formula, case, functional, remark, result
NH2N adsorbed on Ru(10-11), -, rev-vdW-DF2, -, "net QTAIM charge on the adsorbate -0.57 e; work-function difference between the surface with and without the adsorbate, one adsorbate per 0.93 nm² -0.53 eV; top harmonic vibrational frequency of the adsorbed species 3420 cm^-1"
MoF on Mo(110) with 10.7 preadsorbed F atoms per nm², 1.12 nm² surface supercell, rev-vdW-DF2, "the layer rearranges into a higher form than its reference, and a lower one may exist; the layer has a lower arrangement that the search missed", net QTAIM charge on the adsorbate 0.02 e; adsorption-induced work function change 0.61 eV; top harmonic vibrational frequency of the adsorbed species 627 cm^-1